Computed values

As2 F22 Ra1 Xe5 (Fmmm)
functional: DFT-r2SCAN
mean Bader atomic volume of radium: 26.1 Å³
mean Bader atomic volume of arsenic: 5.0 Å³
mean Bader atomic volume of xenon: 34.4 Å³
mean Bader atomic volume of fluorine: 15.7 Å³

potassium rhenium fluoride KReF₈ (P4/nmm)
functional: DFT-r2SCAN
average electron effective mass: 12.00 m0

B2 OsAl
functional: DFT-r2SCAN
plasma frequency: 8.60 eV
root mean square (RMS) electron velocity on the Fermi surface: 7.81 ×10⁵ m/s
λ × ρ_0: 5.58 ×10⁻¹⁶ Ω m²

La-Y-Pt-Zn compound LaYPtZn (Amm2)
functional: DFT-r2SCAN
ħω_p (intraband, unscreened): 3.58 eV
unscreened plasma energy (minimum over polarisation directions): 2.97 eV
position of the lowest plasmon resonance: 9.68 eV
negative of the ratio of the real to the imaginary part of the permittivity at 633 nm: 0.74
absorptance averaged over the solar spectrum in the opaque limit: 39 %
luminous transmittance of a 10 nm thick film: 43 %